Task: estimate the PBEsol result for La₃YO₆ (Cm, monoclinic) ((001) in-plane biaxial strain of +2%) (remark: doubtful).
Answer: hole effective mass m_h* harmonically averaged over directions 2.277 m₀

Task: estimate the WC result for ordered Hf₀.₂₅Ti₀.₇₅O₂ (Cm, monoclinic) ((001) in-plane biaxial strain of -1.2%).
Answer: hole effective mass m_h* harmonically averaged over directions 2.961 m₀

Q: What does r²SCAN+D3(BJ) give for ordered BeI₁.₂₅Br₀.₇₅ (P1, triclinic) ((001) in-plane biaxial strain of -1.5%) (remark: doubtful)?
A: The hole effective mass m_h* harmonically averaged over directions is 2.588 m₀.

Task: estimate the rev-vdW-DF2 result for HgSbNI₂ (Amm2, orthorhombic).
Answer: hole effective mass m_h* harmonically averaged over directions 0.955 m₀

Task: estimate the r2SCAN result for alpha-cristobalite SiO2 (P41212) (-1.2% uniaxial strain along [100]).
Answer: hole effective mass m_h* harmonically averaged over directions 1.915 m₀, elastic strain energy 0.646 meV/atom and longitudinal stress in uniaxial tension (+) or compression (−) -0.610 GPa

Task: estimate the LDA result for Cs₂PdC₂ (P3̄m1, trigonal).
Answer: hole effective mass m_h* harmonically averaged over directions 0.571 m₀

Q: What does r2SCAN give for ZnCd₂WN₄ (Pc, monoclinic) ((001) in-plane biaxial strain of +0.75%)?
A: The hole effective mass m_h* harmonically averaged over directions is 1.278 m₀, the elastic strain energy is 0.909 meV/atom and the direction-averaged in-plane stress σ_ip (positive for tension) is 1.438 GPa.

Task: estimate the PBEsol result for CdPbSeTe (P3m1, trigonal).
Answer: hole effective mass m_h* harmonically averaged over directions 0.509 m₀

Task: estimate the r2SCAN result for ordered LiTa₀.₅Nb₀.₅O₃ (P4/m, tetragonal).
Answer: hole effective mass m_h* harmonically averaged over directions 1.753 m₀

Task: estimate the PBE result for In₂AlN₃ (Cmc2₁, orthorhombic) ((100) in-plane biaxial strain of -0.8%).
Answer: hole effective mass m_h* harmonically averaged over directions 0.336 m₀, elastic strain energy 1.476 meV/atom and direction-averaged in-plane stress σ_ip (positive for tension) -2.115 GPa

Q: What does PBEsol+D3 give for CdZn₂Te₃ (P3m1, trigonal) (uniaxially strained by +1% along [11̄00])?
A: The hole effective mass m_h* harmonically averaged over directions is 0.154 m₀.

Task: estimate the PBE result for Li₄YTaO₆ (C2, monoclinic) (uniaxially strained by +0.8% along [100]).
Answer: hole effective mass m_h* harmonically averaged over directions 1.740 m₀

Task: estimate the PBEsol result for a sheet of Hf3S5Se (+0.75% biaxial strain in its plane).
Answer: hole effective mass m_h* harmonically averaged over directions 0.234 m₀, elastic strain energy 1.131 meV/atom and mean in-plane stress (σ_xx + σ_yy)/2 (negative in compression) 0.707 N/m

Task: estimate the r2SCAN result for MnSe2O6 (P21/c) (-1.5% uniaxial strain along [001]) (remark: doubtful).
Answer: hole effective mass m_h* harmonically averaged over directions 2.793 m₀

Q: What does PBEsol give for Sr₂GaSbO₆ (P4/mcc, tetragonal) (remark: doubtful)?
A: The hole effective mass m_h* harmonically averaged over directions is 1.484 m₀.

Q: What does PBEsol give for MgZn4O5 (R3m) (+1.5% biaxial strain in the (0001) plane)?
A: The hole effective mass m_h* harmonically averaged over directions is 0.576 m₀, the elastic strain energy is 4.306 meV/atom and the direction-averaged in-plane stress σ_ip (positive for tension) is 3.635 GPa.

Task: estimate the r2SCAN result for ordered Mg₀.₄Cd₀.₆Te (R3m, rhombohedral).
Answer: hole effective mass m_h* harmonically averaged over directions 0.321 m₀

Q: What does TASK give for ordered GeS₀.₅Se₀.₅ (R3̄m, rhombohedral) (remark: doubtful: the gap is so narrow that the bands may be inverted)?
A: The hole effective mass m_h* harmonically averaged over directions is 0.030 m₀.

Task: estimate the PBE+D3(BJ) result for PbGeBr6 (P312).
Answer: hole effective mass m_h* harmonically averaged over directions 2.301 m₀

Q: What does PBEsol give for SrAl₂TiO₆ (R32, rhombohedral) (at 7.5 gigapascals)?
A: The hole effective mass m_h* harmonically averaged over directions is 1.439 m₀.

Task: estimate the PBEsol result for La₃Y₃TaNbO₁₄ (P1, triclinic) ((001) in-plane biaxial strain of +0.8%).
Answer: hole effective mass m_h* harmonically averaged over directions 1.948 m₀, elastic strain energy 1.153 meV/atom and direction-averaged in-plane stress σ_ip (positive for tension) 1.850 GPa

Q: What does PBE give for ordered PbS₀.₅Se₀.₅ (P3m1, trigonal)?
A: The hole effective mass m_h* harmonically averaged over directions is 0.363 m₀, the single-crystal elastic constant C11 is 47.87 GPa, the single-crystal elastic constant C12 is 49.31 GPa, the single-crystal elastic constant C13 is 11.24 GPa and the single-crystal elastic constant C33 is 49.12 GPa.

Task: estimate the LDA result for HgCl (I4/mmm, tetragonal) ((100) in-plane biaxial strain of -1%) (remark: doubtful).
Answer: hole effective mass m_h* harmonically averaged over directions 0.724 m₀

Task: estimate the PBE result for CdZn3O4 (Pm).
Answer: hole effective mass m_h* harmonically averaged over directions 0.233 m₀

Q: What does r2SCAN give for Pb2SnTiO6 (P4/mmm)?
A: The hole effective mass m_h* harmonically averaged over directions is 0.515 m₀.

Q: What does PBE+D3 give for LaGaO₃ (Imma, orthorhombic) (uniaxially strained by -1.5% along [001])?
A: The hole effective mass m_h* harmonically averaged over directions is 1.449 m₀, the elastic strain energy is 2.164 meV/atom and the longitudinal stress in uniaxial tension (+) or compression (−) is -3.796 GPa.

Q: What does r²SCAN+rVV10 give for Ba₄MgZr₅O₁₅ (Cmmm, orthorhombic) (remark: doubtful)?
A: The hole effective mass m_h* harmonically averaged over directions is 1.932 m₀.

Task: estimate the PBE result for SnO2 (Cc) (remark: doubtful).
Answer: hole effective mass m_h* harmonically averaged over directions 8.890 m₀

Task: estimate the PBE+U result for GeTi3O8 (Pmmm) (on the lattice of GeSn3O8).
Answer: hole effective mass m_h* harmonically averaged over directions 2.026 m₀

Task: estimate the LDA result for elpasolite Cs₂LiLaCl₆ ([001], [110] shear strain component = +2.25%) (remark: doubtful).
Answer: hole effective mass m_h* harmonically averaged over directions 1.724 m₀

Q: What does mBJ give for ordered ScIn₀.₅Ga₀.₅O₃ (Cm, monoclinic) ((001) in-plane biaxial strain of +2.4%)?
A: The hole effective mass m_h* harmonically averaged over directions is 3.040 m₀.

Q: What does GFN1-xTB (tight binding) give for ordered MoS₀.₅Se₁.₅ (P6̄m2, hexagonal) ((0001) in-plane biaxial strain of -1%) (remark: doubtful: it relaxed to a cell whose proportions differ from the given one's by over 8%)?
A: The hole effective mass m_h* harmonically averaged over directions is 1.530 m₀, the elastic strain energy is 1.886 meV/atom and the direction-averaged in-plane stress σ_ip (positive for tension) is -1.619 GPa.